A Li_{Mg}-Na_{Mg} pair in MgO (magnesium monoxide) (charge -1, spin 1/2, about Cs symmetry, nucleus: Na with 6 O at 2.20 to 2.26 Å, part of the defect, 2.26 Å from the atom with the most spin) was studied in r²SCAN on HSE06 geometries (remark: HSE06, which gave the structure, may spread the hole too far; the isotropic part lacks core polarization), where its ²³Na isotropic hyperfine coupling constant equals -7.39 MHz and its axial component (A∥ − A_iso)/2 of the sodium-23 hyperfine tensor equals 1.79 MHz.

Within DFT-HSE06, a N_{O}-Naᵢ pair in alpha-quartz silicon(IV) oxide (P3₂21) (charge +1, spin 1/2, about C1 symmetry, nucleus: Na with 5 O at 2.16 to 2.53 Å and 1 N at 2.43 Å, part of the defect, 2.43 Å from the atom with the most spin) (remark: the isotropic part lacks core polarization) is found to have a ²³Na isotropic hyperfine coupling constant of -4.74 MHz and an axial component (A∥ − A_iso)/2 of the sodium-23 hyperfine tensor of 0.71 MHz.

An Au_{Si}-Naᵢ pair in Si (elemental silicon) (charge +1, spin 1/2, about Cs symmetry, nucleus: Na with 9 Si at 2.52 to 2.84 Å and 1 Au at 2.68 Å, part of the defect, 4.47 Å from the atom with the most spin) was studied in r²SCAN on HSE06 geometries (remark: the ground state is unsure; the isotropic part lacks core polarization), where its ²³Na isotropic hyperfine coupling constant equals 1.34 MHz and its axial component (A∥ − A_iso)/2 of the sodium-23 hyperfine tensor equals 0.61 MHz.